Q: What does GGA-PBEsol give for indium scandium nitride (InScN₂) [Pmc2₁, no. 26]?
A: The computed electronic band gap is 1.7 eV.

Task: estimate the r²SCAN result for Ti₃Si₅Ge [C2, no. 5].
Answer: computed electronic band gap 0.0 eV